Simulation summary

formula  space group  system  method  remark  result
AlGe2Sb  No. 122  under biaxial strain of +0.8% in the (001) plane  optB86b-vdW  -  ΔE vs. the undeformed cell 0.894 meV atom⁻¹; half-trace of the in-plane stress tensor (compression negative) 0.644 GPa
WMo7  No. 139  -  HSE06  doubtful: it includes the strain energy of another functional's geometry  E_form 0.00 eV atom⁻¹